First-principles data

lanthanum manganese oxide LaMn₂O₅ (Pbam, orthorhombic) by r²SCAN+U => band-gap shift per unit pressure 2.6 meV/GPa, theoretical slope of Eg versus the natural logarithm of volume -0.40 eV, theoretical aV (lowest direct gap) -0.44 eV, volume dependence of the magnetic moment, ∂ln m/∂ln V 0.33, incompressibility K 155 GPa
yttrium silver titanium selenide Y₃Ag₃TiSe₈ (R3̄m, rhombohedral) by r²SCAN+rVV10 => band-gap shift per unit pressure -33.6 meV/GPa, theoretical slope of Eg versus the natural logarithm of volume 1.94 eV, theoretical aV (lowest direct gap) 2.15 eV, incompressibility K 57.8 GPa
BaCsB₃O₆ (P321, trigonal) by r2SCAN => band-gap shift per unit pressure 67.2 meV/GPa, theoretical slope of Eg versus the natural logarithm of volume -2.47 eV, theoretical aV (lowest direct gap) -2.47 eV, incompressibility K 36.8 GPa
OsPS (P2₁/c, monoclinic) by r2SCAN => band-gap shift per unit pressure 0.9 meV/GPa, theoretical slope of Eg versus the natural logarithm of volume -0.19 eV, theoretical aV (lowest direct gap) -1.79 eV, incompressibility K 206 GPa